DFT results

rhombohedral ordered ScIn0.5Ga0.5O3 (R3), substitutional Pb impurity at the Ga site, 1/4 substitution by TPSS -> cell spin magnetic moment 1 Bohr magnetons, highest spin magnetic moment among all atomic sites 0.221 Bohr magnetons
trigonal InGaAlN3 (P3m1), neutral In vacancy (site 2 of 2), 36-atom supercell by PBE -> cell spin magnetic moment 2.997 Bohr magnetons, highest spin magnetic moment among all atomic sites 0.503 Bohr magnetons